With r2SCAN, we obtain for Pb3CdSe4 (P4/mmm) (biaxial ε∥ = +1%, (100) plane) a total energy per atom referenced to zero strain of 1.544 meV/atom and a mean in-plane normal stress in the tension-positive convention of 0.938 GPa.
Calculations on CdSiN2 (I-42d) (+2.4% biaxial strain in the (001) plane, other dimensions held) with r2SCAN yield a total energy per atom referenced to zero strain of 16.98 meV/atom and a mean in-plane normal stress in the tension-positive convention of 9.381 GPa.
Calculations on Zn2Cd2SSeTe2 (Amm2) (biaxially strained by -2.4% in the (001) plane, cell otherwise fixed) with MACE-MPA-0+D3(BJ) (machine-learned potential) yield a total energy per atom referenced to zero strain of 10.89 meV/atom and a mean in-plane normal stress in the tension-positive convention of -2.789 GPa.
Calculations on CoNiP (P4/nmm) (+1.5% biaxial strain in the (100) plane) with OFR2 yield a total energy per atom referenced to zero strain of 4.803 meV/atom and a mean in-plane normal stress in the tension-positive convention of 5.146 GPa.
Calculations on 36H-SiC (+4.5% uniaxial deformation along [0001], cell otherwise fixed) with r2SCAN yield a total energy per atom referenced to zero strain of 34.81 meV/atom and a tension-positive uniaxial stress of 22.98 GPa.
Calculations on Mg2Cd3S3Se2 (Imm2) (+1% uniaxial deformation along [001], cell otherwise fixed) with r2SCAN yield a total energy per atom referenced to zero strain of 0.378 meV/atom and a tension-positive uniaxial stress of 0.661 GPa.
With r2SCAN, we obtain for Co6PtGe4 (P3m1) (-3% biaxial strain in the (0001) plane) (remark: doubtful) a total energy per atom referenced to zero strain of 20.50 meV/atom and a mean in-plane normal stress in the tension-positive convention of -8.461 GPa.
Calculations on quartz-type GeO2 (-2% uniaxial deformation along [0001]) with rigid-ion Morse (force field) yield a total energy per atom referenced to zero strain of 0.792 meV/atom and a tension-positive uniaxial stress of -0.792 GPa.
With r2SCAN, we obtain for Co6SiGe3 (Cm) (-2.4% uniaxial strain along [001]) a total energy per atom referenced to zero strain of 5.867 meV/atom and a tension-positive uniaxial stress of -6.400 GPa.
Calculations on HfTiCoIn (P4mm) (-2% uniaxial strain along [110]) with SevenNet-l3i5 (machine-learned potential) yield a total energy per atom referenced to zero strain of 1.751 meV/atom and a tension-positive uniaxial stress of -1.587 GPa.
Calculations on a two-dimensional crystal of Pt3S2Te2Se2 (+2% equibiaxial in-plane strain) with r2SCAN yield a total energy per atom referenced to zero strain of 9.754 meV/atom and an avg. in-plane σ2D (tension > 0) of 1.926 N/m.
With r2SCAN, we obtain for Cu2O (Imma) (biaxially strained by +1% in the (010) plane, cell otherwise fixed) a total energy per atom referenced to zero strain of 0.367 meV/atom and a mean in-plane normal stress in the tension-positive convention of 0.746 GPa.
Calculations on SnHgZn2S4 (I-42m) (biaxially strained by -3% in the (001) plane, cell otherwise fixed) with PET-MAD-S 1.6 (machine-learned potential) yield a total energy per atom referenced to zero strain of 16.14 meV/atom and a mean in-plane normal stress in the tension-positive convention of -3.767 GPa.
With SevenNet-0+D3(BJ) (machine-learned potential), we obtain for CdTl4P4Se (R3m) (+2.4% uniaxial deformation along [1-100]) a total energy per atom referenced to zero strain of 1.885 meV/atom and a tension-positive uniaxial stress of 0.940 GPa.
With r2SCAN+D3(BJ), we obtain for C6HF5O (Cc) (-1% uniaxial deformation along [100]) a total energy per atom referenced to zero strain of 0.059 meV/atom and a tension-positive uniaxial stress of -0.162 GPa.
With non-SCC DFTB (tight binding), we obtain for SiO2 (Fd-3m) (+3% uniaxial strain along [111]) a total energy per atom referenced to zero strain of 9.548 meV/atom and a tension-positive uniaxial stress of 6.365 GPa.
Calculations on BaSrNH (Cm) (-1% biaxial strain in the (010) plane) with PBEsol yield a total energy per atom referenced to zero strain of 1.075 meV/atom and a mean in-plane normal stress in the tension-positive convention of -0.760 GPa.
With rev-vdW-DF2, we obtain for C2N2 (Pbca) (+2% biaxial strain in the (001) plane) a total energy per atom referenced to zero strain of -0.047 meV/atom and a mean in-plane normal stress in the tension-positive convention of 0.273 GPa.
Calculations on cubic perovskite SrNbO3 (Pm-3m) (biaxially strained by +2% in the (001) plane, cell otherwise fixed) with MACE-MPA-0 (machine-learned potential) yield a total energy per atom referenced to zero strain of 13.15 meV/atom and a mean in-plane normal stress in the tension-positive convention of 7.332 GPa.
Calculations on TiMnO4 (P21/c) (biaxial ε∥ = +1%, (001) plane) with SevenNet-0 (machine-learned potential) yield a total energy per atom referenced to zero strain of 1.702 meV/atom and a mean in-plane normal stress in the tension-positive convention of 2.600 GPa.
With PBEsol, we obtain for Ba2Ge2AsP3 (C2) (-0.8% uniaxial deformation along [001]) a total energy per atom referenced to zero strain of 0.384 meV/atom and a tension-positive uniaxial stress of -0.579 GPa.
Calculations on Cu4HfZrSe6 (Pm) (+1.6% uniaxial deformation along [010], cell otherwise fixed) with PET-OMAD-S+D3(BJ) (machine-learned potential) yield a total energy per atom referenced to zero strain of 2.021 meV/atom and a tension-positive uniaxial stress of 2.058 GPa.
With PET-OMat-S (machine-learned potential), we obtain for Ag2Te2S (C2/m) (+1.5% uniaxial deformation along [010]) a total energy per atom referenced to zero strain of 0.598 meV/atom and a tension-positive uniaxial stress of 0.458 GPa.
Calculations on In2AlN2As (P3m1) (biaxial ε∥ = -1%, (0001) plane) with r2SCAN (remark: doubtful) yield a total energy per atom referenced to zero strain of 2.127 meV/atom.